Simulation summary

DFT-LDA gives monoclinic Ge₂BiSb₃Te₈ (Cm) a volume of 29.1 Å³ per atom.

SevenNet-0 (machine-learned potential) gives tetragonal Ba₂MnReSb₄ (I4̄m2) (+1.5% [110] uniaxial strain) a volume of 30.2 Å³ per atom.